{"compound": "rhombohedral double perovskite Ba2BiTaO6", "system": "W_{Ba}, 1-in-6 replacement", "method": "vdW-DF-cx", "remark": "doubtful: it includes the strain energy of another functional's geometry", "ΔE_sub [eV]": 7.36}
{"compound": "francium tin bromide FrSnBr3", "space_group": "Pm-3m, #221", "system": "Al_{Sn}, 25% Al doping", "method": "r2SCAN meta-GGA", "remark": "doubtful", "net spin magnetic moment per cell [μ_B]": 0.407, "maximum local spin moment [μ_B]": 0.129}
{"compound": "scandium tin bismuth nitride Sc4SnBiN2", "space_group": "P-6m2, #187", "method": "PET-OMat-S (machine-learned potential)", "softest optical mode frequency at q = 0 (negative if unstable) [cm-1]": 49.32}
{"compound": "CdSiSb2", "space_group": "I-42d, #122", "method": "HSE06 hybrid DFT", "mean atomic volume [Å³/atom]": 30.2}
{"compound": "tetradymite-type Sb2SeTe2", "space_group": "R-3m", "system": "Si substituting for Te, 1 in 14", "method": "r²SCAN+D3(BJ)", "unit-cell parameter a [Å]": 4.170, "unit-cell parameter c [Å]": 30.25, "average nearest-neighbor distance at the 3-coordinate dopant site [Å]": 2.672, "atomic volume change ΔΩ/Ω0 [%]": -2.330}
{"compound": "intermetallic ZrTi2Pt9", "space_group": "P4/mmm, #123", "system": "v_{Pt}⁰ (site 4 of 4), calculated in a cell of 24 atoms", "method": "LAK", "remark": "doubtful: the average over energy may be far from the value at the Fermi level itself, and can even change the other way", "density of states within about 0.4 eV of the Fermi energy [states/eV per atom]": 0.487}
{"compound": "L11 PtCu", "system": "Mo_{Pt}, 1-in-16 replacement", "method": "HISS", "density of states within about 0.4 eV of the Fermi energy [states/eV per atom]": 0.334}
{"compound": "MnAl4", "system": "(110) film, about 9 Å thick ({210} on the underlying cubic axes)", "method": "optPBE-vdW", "electron work function [eV]": 4.26}
{"compound": "intermetallic FeCu2Al4", "space_group": "R-3m, #166", "system": "(0001) surface, film 13.2 angstroms in thickness", "method": "DFT (PBEsol)", "net spin moment [μ_B/atom]": 0.10}
{"compound": "intermetallic Pd5Ni", "space_group": "R32, #155", "system": "(10-10) surface, film 4.0 angstroms in thickness", "method": "r2SCAN meta-GGA", "net spin moment [μ_B/atom]": 0.56}
{"compound": "zirconium gold gallium nitride Zr4AuGaN2", "space_group": "P-6m2, #187", "system": "(11-20) surface, film 4.9 angstroms in thickness", "method": "HSE06 hybrid DFT", "density of states within about 0.2 eV of the Fermi energy [states/eV per atom]": 0.467}
{"compound": "vanadium tantalum oxide VTaO4", "space_group": "P21/c, #14", "system": "(001) surface, film 5.0 angstroms in thickness", "method": "r2SCAN meta-GGA", "net spin moment [μ_B/atom]": 0.33}